[DFT-LDA] tetragonal TiNiSi2 (1 0 0) surface [P4/nmm], 10.7 Å thick layer: density of states N(E) averaged over approximately EF ± 0.2 eV = 0.740 states/eV per atom
[DFT (PBEsol)] FePtNi, (100)-oriented film, about 8 Å thick, orientation given in the ordered crystal's axes, with manganese in place of the outermost iron: density of states N(E) averaged over approximately EF ± 0.2 eV = 0.823 states/eV per atom, electron spin polarization in an energy window around EF = -38.36 %, maximum atom-resolved spin moment = 3.748 Bohr magnetons
[DFT (PBEsol)] monoclinic Ba2Cu2BiS5 [C2/m]: density of states N(E) averaged over approximately EF ± 0.2 eV = 0.521 states/eV per atom, VRH shear modulus G = 26.46 GPa, VRH-averaged elastic modulus E = 68.64 GPa, polycrystalline Poisson's ratio ν (Hill average) = 0.297, longitudinal sound velocity vl (polycrystalline) = 4.023 km/s, polycrystalline shear wave velocity = 2.162 km/s
[OFR2] rhombohedral LaScP2 [R-3m]: density of states N(E) averaged over approximately EF ± 0.2 eV = 0.120 states/eV per atom
[DFT (PBEsol)] Ta2MoPd [P4/mmm], (110) surface, 6.9 Å film (remark: doubtful): density of states N(E) averaged over approximately EF ± 0.2 eV = 0.719 states/eV per atom
[HSE06 hybrid DFT] tetragonal HfNi2Si2 (1 0 0) surface [P4/nmm], 5.5 Å thick layer: density of states N(E) averaged over approximately EF ± 0.2 eV = 0.420 states/eV per atom
[HSE06 hybrid DFT] hexagonal Ti5Ta (10-10) surface [P-62m], 13.0 Å thick layer: density of states N(E) averaged over approximately EF ± 0.2 eV = 0.815 states/eV per atom
[WC] FeSi [Pm-3m], (110) surface, 17.4 Å film: density of states N(E) averaged over approximately EF ± 0.2 eV = 0.310 states/eV per atom
[r2SCAN+rVV10] ThCo, (001) film, about 8 Å thick: density of states N(E) averaged over approximately EF ± 0.2 eV = 0.871 states/eV per atom
[optB88-vdW] CoPtNiSi3 [R3m]: density of states N(E) averaged over approximately EF ± 0.2 eV = 0.507 states/eV per atom
[r2SCAN meta-GGA] Fe2Pd6Ag, (001) film, about 8 Å thick (on the ordered crystal's own axes), with Co for the outermost Fe: density of states N(E) averaged over approximately EF ± 0.2 eV = 0.618 states/eV per atom, electron spin polarization in an energy window around EF = -49.98 %, maximum atom-resolved spin moment = 2.438 Bohr magnetons
[r2SCAN meta-GGA] Hf4NiAl [P4/mcc], (101) surface, 6.1 Å film: density of states N(E) averaged over approximately EF ± 0.2 eV = 1.066 states/eV per atom
[DFT (PBEsol)] tetragonal PtPd3 (1 0 0) surface [I4/mmm], 7.8 Å thick layer: density of states N(E) averaged over approximately EF ± 0.2 eV = 1.919 states/eV per atom
[r2SCAN meta-GGA] Ag4Cu, (001)-oriented film, around 9 Å thick, {111} surface in the parent cubic setting: density of states N(E) averaged over approximately EF ± 0.2 eV = 0.306 states/eV per atom
[r2SCAN meta-GGA] tetragonal CaAu2GaAl (1 0 0) surface [P4/nmm], 6.5 Å thick layer (remark: doubtful): density of states N(E) averaged over approximately EF ± 0.2 eV = 0.417 states/eV per atom
[DFT (PBEsol)] Fe2Co3Ni2, (100)-oriented film, about 8 Å thick, orientation given in the ordered crystal's axes, with copper in place of the outermost iron: density of states N(E) averaged over approximately EF ± 0.2 eV = 1.137 states/eV per atom, electron spin polarization in an energy window around EF = -71.36 %, maximum atom-resolved spin moment = 2.548 Bohr magnetons
[HISS] Ni5Ge, (100)-oriented film, thickness of about 11 Å, with substitution of the outermost Ni by Pt: density of states N(E) averaged over approximately EF ± 0.2 eV = 0.224 states/eV per atom, electron spin polarization in an energy window around EF = -0.52 %, maximum atom-resolved spin moment = 0.980 Bohr magnetons
[r2SCAN meta-GGA] orthorhombic Sc2IrCoGa4 [Amm2]: density of states N(E) averaged over approximately EF ± 0.2 eV = 0.642 states/eV per atom
[BEEF-vdW] Nb6Ni7, (10-11) film, about 8 Å thick, with Ti for the outermost Nb: density of states N(E) averaged over approximately EF ± 0.2 eV = 1.249 states/eV per atom
[r2SCAN+SOC] MgZr3Pt2PdAl2 [Amm2], (010) surface, 18.6 Å film: density of states N(E) averaged over approximately EF ± 0.2 eV = 0.605 states/eV per atom
[HISS] Sc2C [R-3m], (10-11) surface, 14.1 Å film: density of states N(E) averaged over approximately EF ± 0.2 eV = 0.565 states/eV per atom
[DFT (PBEsol)] Ni6Zn2Ge, (10-10)-oriented film, about 12 Å thick, orientation given in the ordered crystal's axes, with gold in place of the outermost nickel: density of states N(E) averaged over approximately EF ± 0.2 eV = 0.675 states/eV per atom
[r2SCAN+SOC] tetragonal Sc2RuZn2 (1 0 1) surface [I4/mmm], 12.6 Å thick layer (remark: doubtful): density of states N(E) averaged over approximately EF ± 0.2 eV = 0.405 states/eV per atom
[DFT-LDA] Ni3Sn-type La3Al (0001) surface [P6_3/mmc], 13.4 Å thick layer (remark: doubtful): density of states N(E) averaged over approximately EF ± 0.2 eV = 1.212 states/eV per atom
[DFT-LDA] Mg5Zn [P-6m2], (11-20) surface, 9.4 Å film (remark: doubtful): density of states N(E) averaged over approximately EF ± 0.2 eV = 0.435 states/eV per atom
[HSE12s] monoclinic Sr3Au4Cu2 [C2/m]: density of states N(E) averaged over approximately EF ± 0.2 eV = 0.328 states/eV per atom
[DFT (PBEsol)] orthorhombic TiTaMo3 (1 0 0) surface [Fmm2], 9.5 Å thick layer: density of states N(E) averaged over approximately EF ± 0.2 eV = 1.192 states/eV per atom
[r2SCAN-L] CaYAuAg [F-43m]: density of states N(E) averaged over approximately EF ± 0.2 eV = 0.701 states/eV per atom, Fermi-surface average of vF = 5.658 10⁵ m/s
[DFT-LDA] tetragonal ordered In0.6Ga0.4Te (1 1 0) surface [I4/mmm], 9.1 Å thick layer (remark: doubtful): density of states N(E) averaged over approximately EF ± 0.2 eV = 0.480 states/eV per atom
[HSE06 hybrid DFT] Mg2Sc3Pd4, (0001)-oriented film, about 9 Å thick, orientation given in the ordered crystal's axes, with zirconium in place of the outermost scandium: density of states N(E) averaged over approximately EF ± 0.2 eV = 0.709 states/eV per atom
[rMS-RPBEl] monoclinic CrFe2Pd8 (0 0 1) surface [C2/m], 11.6 Å thick layer (remark: not the ground state): density of states N(E) averaged over approximately EF ± 0.2 eV = 0.845 states/eV per atom, electron spin polarization in an energy window around EF = -6.00 %, maximum atom-resolved spin moment = 3.482 Bohr magnetons
[HSE06 hybrid DFT] cubic VMo [Fd-3m]: density of states N(E) averaged over approximately EF ± 0.2 eV = 0.717 states/eV per atom, Fermi-surface average of vF = 6.167 10⁵ m/s